DFT results

Task: estimate the SCAN result for As substituting for Si (next to 4 Si) in GeSi2 (P3m1) (1 in 16) (remark: doubtful: the moment doesn't fit the electron count, so bands are partly filled on this k-mesh).
Answer: total spin magnetic moment of the cell 0.636 Bohr magnetons and maximum site-projected spin moment 0.031 Bohr magnetons

Task: estimate the LDA result for a C dopant on a N site (site 3 of 3) in tetragonal InGa<sub>3</sub>Al<sub>2</sub>N<sub>6</sub> (indium gallium aluminum nitride) (P-4m2) (C doping level: 16.7%) (remark: doubtful).
Answer: total spin magnetic moment of the cell 0.469 Bohr magnetons and maximum site-projected spin moment 0.253 Bohr magnetons

Task: estimate the PBEsol result for O substituting for N (site 2 of 3) in B6N5P (R3) (1 in 20).
Answer: total spin magnetic moment of the cell 0.999 Bohr magnetons and maximum site-projected spin moment 0.366 Bohr magnetons

Task: estimate the HSE06@PBE result for a Pb dopant on a Na site (11-fold site) in hexagonal trisodium antimonide (1 out of 18).
Answer: total spin magnetic moment of the cell 1 Bohr magnetons and maximum site-projected spin moment 0.118 Bohr magnetons

Task: estimate the PBE+D3(BJ) result for C substituting for N (site 3 of 4) in Ge2SiN4 (P21/m) (1 in 16).
Answer: total spin magnetic moment of the cell 0.999 Bohr magnetons and maximum site-projected spin moment 0.372 Bohr magnetons

Q: What does PBE+D3 give for a Br dopant on a Se site (site 1 of 3) in monoclinic Se<sub>5</sub>S (C2) (1 out of 30)?
A: The total spin magnetic moment of the cell is 1 Bohr magnetons and the maximum site-projected spin moment is 0.469 Bohr magnetons.

Task: estimate the r2SCAN result for a neutral vacancy on the Zn sublattice in tetragonal ZGP (ZnGeP<sub>2</sub>) (P-4m2) (32 atoms/cell) (remark: doubtful: the moment doesn't fit the electron count, so bands are partly filled on this k-mesh).
Answer: total spin magnetic moment of the cell 0.883 Bohr magnetons and maximum site-projected spin moment 0.091 Bohr magnetons

Q: What does PBEsol give for a neutral vacancy on the N sublattice (next to 4 Sc and 2 Y) in tetragonal YSc<sub>4</sub>N<sub>5</sub> (yttrium scandium nitride) (I4/m) (40 atoms/cell) (remark: doubtful)?
A: The total spin magnetic moment of the cell is 0.097 Bohr magnetons and the maximum site-projected spin moment is 0.003 Bohr magnetons.

Q: What does r2SCAN+D3(BJ) give for an O dopant on a Cl site in monoclinic beryllium dichloride (BeCl<sub>2</sub>) (C2/c) (1 out of 20)?
A: The total spin magnetic moment of the cell is 1 Bohr magnetons and the maximum site-projected spin moment is 0.689 Bohr magnetons.

Q: What does PBE+D3(BJ) give for neutral antisite Cl on the Mo sublattice (site 2 of 6) in monoclinic Li<sub>2</sub>Mo<sub>6</sub>P<sub>3</sub>Cl<sub>3</sub> (Pm) (28 atoms/cell) (remark: doubtful)?
A: The total spin magnetic moment of the cell is 0.100 Bohr magnetons and the maximum site-projected spin moment is 0.013 Bohr magnetons.

Q: What does PBEsol give for a Cu dopant on a Mg site in trigonal MgMnMo<sub>2</sub>N<sub>4</sub> (magnesium manganese molybdenum nitride) (P-3m1) (1 out of 4) (remark: doubtful)?
A: The total spin magnetic moment of the cell is 7.857 Bohr magnetons.

Task: estimate the PBE result for neutral antisite Cu on the Ta sublattice in sulvanite-type copper tantalum sulfide (P-43m) (32 atoms/cell).
Answer: total spin magnetic moment of the cell 2 Bohr magnetons and maximum site-projected spin moment 0.256 Bohr magnetons